Computed values

formula; space group; case; functional; remark; result
IrNi7GeSi7; Pm; Zn substituting for Ni (site 7 of 7), 1 in 14; GGA-PBEsol; -; DOS within ~0.4 eV of E_F 0.299 states/eV per atom
NbSi3C4; Pm; neutral F in an interstitial position, relative to the pure elements, supercell of 32 atoms; optB88-vdW; doubtful: it includes the strain energy of another functional's geometry; formation enthalpy -0.39 eV
AuInSn; F-43m; (110) surface plane, 9.3 Å slab; LDA; doubtful; E_vac − E_F 4.38 eV
Ni6In2N; P4/mmm; neutral N interstitial, 36-atom cell, from the pure elements; r2SCAN+rVV10; -; formation enthalpy 2.29 eV
AuCu2Sn3; P-3m1; Ge on the Sn site (site 2 of 3), on 1 of 18 sublattice sites; PET-OMat-S (machine-learned potential); -; substitution energy E_sub 0.39 eV
Sr2CaSnTe4; P2/m; -; PET-OMat-S (machine-learned potential); -; V/N 35.6 Å^3/atom
IrCoPbO6; P312; neutral O vacancy, 27-atom cell, from the pure elements; r²SCAN; -; formation enthalpy 2.14 eV
Zr2Fe3Si; P63/mmc; Hf substituting for Zr, 25% Hf; WC; -; "DOS within ~0.4 eV of E_F 0.695 states/eV per atom; degree of spin polarisation around E_F -13.87 %; total spin magnetic moment of the cell 7.561 μB; largest local spin magnetic moment μ_spin 1.506 μB"
Ta2Sn3S2Se8; P3m1; neutral Se vacancy (site 6 of 8), calculated in a cell of 45 atoms; LDA; -; DOS within ~0.4 eV of E_F 0.337 states/eV per atom
FrSrF3; Pm-3m; neutral Fr vacancy, calculated in a cell of 35 atoms; r2SCAN+D4; -; "calculated largest eigenvalue gap in the neighborhood of the Fermi level 6.984 eV; calculated occupied-unoccupied gap 0.000 eV"
AuZn2Ga; P4/mmm; (110) surface plane, 12.3 Å slab; GGA-PBEsol; -; E_vac − E_F 4.41 eV
WVO4; Pbcn; (010) surface, 16.6 Å film; r²SCAN; "not the ground state; doubtful: the cells may be in different spin or electronic states, so their differences needn't come from the stated change"; surface formation energy 1.53 J/m2
A15 Mo3Al; -; -; BLYP; -; DOS within ~0.4 eV of E_F 0.463 states/eV per atom
Fe2Pt3Ni; P4/mmm; (110) surface, 7.6 Å film; PBEsol+DMFT; -; "largest long-lived d-shell local moment in the paramagnetic state 2.869 μB; largest instantaneous d-electron local moment 3.003 μB"
Li2TeI6; -; Se on the Te site in a sheet, on 1 of 7 sublattice sites; r²SCAN; -; ionization potential (IP) 6.60 eV
Na2UO3; C2/m; (010) surface plane, 10.2 Å slab; HSE; -; net magnetic moment μ 0.33 μ_B/atom